silanol-terminated SiO₂ (α-cristobalite, (101) face) with 4.9 single ≡Si–OH sites per nm², Sc atom (bonded to 11 C, and to O of the surface) of intact adsorbed ScCp3, adsorbed at an areal density of 0.61/nm² by r2SCAN ΔSCF on r2SCAN+rVV10 geometries (remark: its lab check passed, but had no case like this; partly dissociated, with a bond stretched by over 18%; its calibration, in a metal, may not carry over; less sure for a transition metal in a compound) -> core-level Sc 2p3/2 binding energy (from the vacuum level of the adsorbate-free surface, calibrated to one measured line) 405.04 eV